crystal & symmetry & method & result \\
\hline
Rh2SnBi & Pmc2_1 & r2SCAN & elastic constant C44 77.8 GPa; elastic constant C55 87.4 GPa; elastic constant C66 51.1 GPa \\
NiPS3 & R-3 & r²SCAN+rVV10 & elastic constant C11 157 GPa; elastic constant C12 38.7 GPa; elastic constant C13 8.0 GPa; elastic constant C33 34.5 GPa; elastic constant C44 7.6 GPa; elastic constant C14 -0.1 GPa \\
Nb8RhSi2Sb4 & I-42m & r2SCAN & average QTAIM atomic volume of Nb 15.6 Å³; average QTAIM atomic volume of Rh 20.4 Å³; average QTAIM atomic volume of Si 15.5 Å³; average QTAIM atomic volume of Sb 23.9 Å³ \\
V3Mo2Pd & P4/mmm & r2SCAN & reflectance (λ = 450 nm) 56 %; reflectance (λ = 550 nm) 62 %; reflectance (λ = 633 nm) 67 %; reflectance (λ = 650 nm) 68 % \\
Mg2Ir2Al3 & C2/m & r2SCAN & ΔH_f -0.65 eV atom⁻¹ \\
K3Cr2VTe6 & C2/m & r²SCAN+rVV10 & magnitude of the Cr spin magnetic moment with spin-orbit coupling 3.26 μ_B; magnitude of the V spin magnetic moment with spin-orbit coupling 2.26 μ_B; magnitude of the Te spin magnetic moment with spin-orbit coupling 0.15 μ_B; total spin magnetic moment with spin-orbit coupling 8.17 μB per formula unit \\
Ir2Zn3Ga & C2/c & r2SCAN & ε_1 at 633 nm -2.0; absorptive part ε_2 of the complex permittivity for 633 nm light 12 \\
Pt6SnBi & P4/mmm & r2SCAN & imaginary part of the dielectric constant due to interband transitions at 3 eV 20; imaginary part of the dielectric constant due to interband transitions at 5 eV 8.3 \\